## otherwise H-covered Si(001)-2×1 with rebonded SB steps, reaction GeH4(g) → GeH3* + H* (dissociative adsorption) at two neighbouring rebonded atoms at a step's foot (bare Ge and bare Ge), 4.73 nm² cell
transition-state theory on rev-vdW-DF2//r²SCAN+rVV10 results
remark: r2SCAN+rVV10 missed its lab check on barriers
log10 k (s⁻¹) for barrier crossing from the adsorbed state, 1000 °C: 11.4

## otherwise hydrogen-covered silicon (001)-(2×1) surface, reaction SiH2Cl2(g) → SiHCl2* + H* (dissociative adsorption) at neighbouring atoms of two dimers in one row (bare Si and bare Si), periodic surface cell, 2.36 nm²
transition-state theory on HSE06-D3(BJ)//r²SCAN+rVV10 results
remark: r2SCAN+rVV10 missed its lab check on barriers; a barrierless path may exist
log10 k (s⁻¹) for barrier crossing from the adsorbed state, 1000 °C: 12.2

## otherwise hydrogen-covered germanium (001)-(2×1) surface, reaction BH3(g) → BH2* + H* (dissociative adsorption; BH2 goes to the Sn atom and H to the Ge atom) at the two atoms of one dimer (bare Ge and bare Sn), periodic surface cell, 2.56 nm²
transition-state theory on HSE06-D3(BJ)//r²SCAN+rVV10 with a ωB97M-V cluster correction results
remark: r2SCAN+rVV10 missed its lab check on barriers
log10 k (s⁻¹) for barrier crossing from the adsorbed state, 300 °C: 11.9
log10 k (s⁻¹) for barrier crossing from the adsorbed state, 400 °C: 12.1
log10 k (s⁻¹) for barrier crossing from the adsorbed state, 500 °C: 12.2

## H-precovered 4H-SiC(000-1) surface with bilayer steps, bare only where the reaction needs open sites, reaction SiH2Cl* + H* → SiH2* + HCl(g) (elimination from an adsorbed fragment; the group's Cl leaves with the other site's H, and its Si atom bonds to that site) at two neighbouring atoms of a step's edge (Si-SiH2Cl and Si-H), periodic surface cell, 2.62 nm²
transition-state theory on RPBE//r²SCAN+rVV10 results
remark: not checked against measurements
lg(k/s⁻¹) at 1100 °C: 4.7
lg(k/s⁻¹) at 1350 °C: 6.1
lg(k/s⁻¹) at 1600 °C: 7.1

## α-cristobalite SiO$_2$(101) with 4.9 single Si-OH groups per nm², reaction O-Mg(C5H5)* + NH3 → O-Mg(NH2)* + CpH (co-reactant's ligand exchange; following O-H* + MgCp2 → O-Mg(C5H5)* + CpH; the grafted Mg is bonded to one O and one OH of the surface), periodic surface cell, 1.63 nm²
transition-state theory on HSE06-D3(BJ)//r²SCAN+rVV10 results
remark: r2SCAN+rVV10 missed its lab check on barriers
log10 k (s⁻¹) for barrier crossing from the adsorbed state, 400 °C: 3.1

## clean (110) face of GaP, reaction Bi (adatom) + P (top layer) → Bi (top layer) + P (adatom) (an adatom's exchange into the top layer), periodic surface cell, 1.25 nm²
transition-state theory on r²SCAN+rVV10 results
remark: not checked against measurements; a lower path may exist
lg(k/s⁻¹) at 400 °C: -2.2
lg(k/s⁻¹) at 550 °C: 0.5
lg(k/s⁻¹) at 700 °C: 2.3

## otherwise Cl-covered Ge(001)-2×1, reaction SiH4(g) → SiH3* + H* (dissociative adsorption) at the two atoms of one dimer (bare Ge and bare Ge), 2.56 nm² cell
transition-state theory on HSE06-D3(BJ)//r²SCAN+rVV10 with a ωB97M-V cluster correction results
remark: r2SCAN+rVV10 missed its lab check on barriers; the adsorbed state is at another site
log10 k (s⁻¹) for barrier crossing from the adsorbed state, 300 °C: 5.7
log10 k (s⁻¹) for barrier crossing from the adsorbed state, 400 °C: 6.9
log10 k (s⁻¹) for barrier crossing from the adsorbed state, 500 °C: 7.8

## Ru(0001) with 6.0 Cl per nm² on its terrace, etch step *RuO2Cl + *Cl → RuO2Cl2(g) (the Ru is an adatom, and takes Cl from the terrace), 1.01 nm² cell
transition-state theory on rev-vdW-DF2//r²SCAN+rVV10 results
remark: not checked against measurements; its electronic state is in doubt; the products lie above the transition state; the saddle may be that of another motion
log10[k(25 °C)/s⁻¹] for crossing the barrier: 10.7
log10[k(250 °C)/s⁻¹] for crossing the barrier: 11.4
log10[k(600 °C)/s⁻¹] for crossing the barrier: 11.8